Ir2RhAl8 (Immm), (001) surface, 11.4 Å film by r²SCAN+SOC -> calculated band gap 0.00 eV
Nb4W3Mo2 (P-3m1), (10-10) surface, 15.6 Å film by HSE06 -> calculated band gap 0.00 eV
WSnS4 (Cm), sheet, 3 layers by HSE06 -> calculated band gap 0.00 eV
ordered CoSbTe₀.₂₅S₀.₇₅ (P1) by HSE06 (remark: doubtful) -> calculated band gap 0.35 eV
CsCNSe (Pnma) by HSE12 -> calculated band gap 5.27 eV
HfTiV3Mo2 (C2/m) by HSE06 -> calculated band gap 0.00 eV
Ag₃BrI₂ (0 1 0) surface (Imm2), 13.5 Å thick film by HSEsol -> calculated band gap 2.57 eV
VWPd4 (P4/mmm) by r2SCAN -> calculated band gap 0.00 eV
ZrNb2CN2 (P-3m1), (10-10) surface, 8.2 Å film by r2SCAN -> calculated band gap 0.00 eV
ThS₂ (1 1 1) surface (Fm-3m), 11.4 Å thick film by HSE12s -> calculated band gap 3.39 eV
SnTaNbO6 (Cm) by HSE06 -> calculated band gap 3.34 eV
Y5TeSe5 (C2/m), (010) surface, 8.6 Å film by LDA -> calculated band gap 0.00 eV
Ni₂BaSi (11-20) surface (P6₃/mmc), 10.0 Å thick film by HSE06 -> calculated band gap 0.00 eV
CdI2-type HfTe₂ by TM -> calculated band gap 0.00 eV
AlAg₄Sc₅ (1 1 0) surface (P4/mmm), 7.2 Å thick film by r2SCAN -> calculated band gap 0.00 eV
CdAs2 (P41212), (001) surface, 10.3 Å film by HISS -> calculated band gap 1.93 eV; vs experiment: bulk CdAs2 (I4122): band gap 1.0 eV (298 K)
Mg4In5Ga (P-1), (100) surface, 10.2 Å film by HSE06 -> calculated band gap 0.00 eV
NbTa₈ (I4/mmm) by mBEEF -> calculated band gap 0.00 eV
BaCaLaNbO6 (Cm) by revM11 -> calculated band gap 10.76 eV
Mo₈Ti (1 0 0) surface (C2/m), 18.0 Å thick film by HSE06 -> calculated band gap 0.00 eV
Al₃Ag₅ (R3m) by HSE06 -> calculated band gap 0.00 eV
ordered AcOBr₀.₅Cl₀.₅ (P4mm) by RS-DDH -> calculated band gap 6.45 eV
FeTlBr₃ (Pnma) by r2SCAN -> calculated band gap 1.10 eV
Cd3SnPb2As3Sb3 (Cm) by r2SCAN -> calculated band gap 0.00 eV